Computed values

LAK gives HfMoS4 (Pm, monoclinic) a density of states within about 0.2 eV of the Fermi energy of 0.517 states/eV per atom.

DFT (LDA) predicts that Pt2CoAl3 (P4/mmm) (+1.5% uniaxial strain along [110]) has a density of states within about 0.2 eV of the Fermi energy of 0.599 states/eV per atom.

MS2 predicts that monteponite (CdO) (under biaxial strain of -2.25% in the (110) plane) has a density of states within about 0.2 eV of the Fermi energy of 0.151 states/eV per atom, an avg. Fermi velocity v_F of 2.274 10⁵ m/s, an energy relative to the unstrained structure of 8.316 meV per atom and a ⟨σ_∥⟩ (tension positive) of -4.652 GPa.

AM05 gives RuTiAl (I4mm) (+6.75% shear strain between [110] and [001]) a density of states within about 0.2 eV of the Fermi energy of 1.217 states/eV per atom, an avg. Fermi velocity v_F of 1.757 10⁵ m/s, a DOS spin polarization near E_F of -0.97 % and a largest local spin magnetic moment μ_spin of 0.208 μ_B.

BEEF-vdW predicts that SnSbSe (Pmn21, orthorhombic) has a density of states within about 0.2 eV of the Fermi energy of 0.467 states/eV per atom.

DFT (LDA) gives TiIrRhIn (I-4m2) (-0.5% biaxial strain in the (001) plane) a density of states within about 0.2 eV of the Fermi energy of 0.308 states/eV per atom, an avg. Fermi velocity v_F of 6.380 10⁵ m/s, an energy relative to the unstrained structure of 0.732 meV per atom and a ⟨σ_∥⟩ (tension positive) of -1.358 GPa.

optB88-vdW predicts that Mg3Sc4Rh (P4/mmm, tetragonal) has a density of states within about 0.2 eV of the Fermi energy of 1.017 states/eV per atom and a largest local spin magnetic moment μ_spin of 0.000 μ_B.

DFT-HSE06 predicts that Mg2Zn3Al (R-3m, rhombohedral) (under biaxial strain of +0.8% in the (0001) plane) has a density of states within about 0.2 eV of the Fermi energy of 0.269 states/eV per atom, an energy relative to the unstrained structure of 0.923 meV per atom and a ⟨σ_∥⟩ (tension positive) of 0.912 GPa.

DFT-HSE06 gives MgCuZn2 (I-4m2, tetragonal) a density of states within about 0.2 eV of the Fermi energy of 0.202 states/eV per atom and an avg. Fermi velocity v_F of 12.91 10⁵ m/s.

SG4 gives NbNi2 (Fd-3m, cubic) a density of states within about 0.2 eV of the Fermi energy of 1.691 states/eV per atom.

HSEsol gives Ta2NbHfN4 (Pmm2, orthorhombic) a density of states within about 0.2 eV of the Fermi energy of 0.340 states/eV per atom.

r2SCAN-L gives Nb2Pb (I4/mmm) a density of states within about 0.2 eV of the Fermi energy of 0.451 states/eV per atom and an avg. Fermi velocity v_F of 4.238 10⁵ m/s.

optB86b-vdW gives VPdGeSi (Pmn21, orthorhombic) a density of states within about 0.2 eV of the Fermi energy of 0.792 states/eV per atom.

DFT (LDA) predicts that Mg2PdSi2 (P4/mbm, tetragonal) has a density of states within about 0.2 eV of the Fermi energy of 0.357 states/eV per atom.

optB86b-vdW predicts that LaScNi2 (Amm2, orthorhombic) has a density of states within about 0.2 eV of the Fermi energy of 0.751 states/eV per atom and an avg. Fermi velocity v_F of 3.350 10⁵ m/s.

GFN1-xTB (tight binding) predicts that PbGe7 (I-42m, tetragonal) has a density of states within about 0.2 eV of the Fermi energy of 0.038 states/eV per atom, a shear modulus (VRH average) of 28.95 GPa, an isotropic Young's modulus in the Voigt–Reuss–Hill (VRH) scheme of 75.63 GPa, a single-crystal elastic constant C11 of 95.60 GPa, a single-crystal elastic constant C12 of 49.70 GPa and a single-crystal elastic constant C13 of 50.34 GPa.